First-principles data

harmonic transition-state theory on optB88-vdW//rev-vdW-DF2 run on loss of one H from SiHOC(CH3)(CHC(CH3)(O))* to form SiOC(CH3)(CHC(CH3)(O))* and H* on ruthenium (0001) (remark: the same calculation in rev-vdW-DF2 missed its lab check on barriers) finished: log10 of the forward rate constant in s⁻¹ at 200 °C = 11.1, log10 of the forward rate constant in s⁻¹ at 300 °C = 11.5, log10 of the forward rate constant in s⁻¹ at 400 °C = 11.8, base-10 logarithm of the per-site reverse rate constant in s⁻¹ at 300 °C and unit coverages = 10.4
harmonic transition-state theory on rev-vdW-DF2 run on bond scission of adsorbed Al(CH3)F that gives Al(CH3)* and F* on molybdenum (110) (remark: this method missed its lab check on barriers) finished: log10 of the forward rate constant in s⁻¹ at 200 °C = 8.3, log10 of the forward rate constant in s⁻¹ at 300 °C = 9.1, log10 of the forward rate constant in s⁻¹ at 400 °C = 9.7, base-10 logarithm of the per-site reverse rate constant in s⁻¹ at 300 °C and unit coverages = 10.3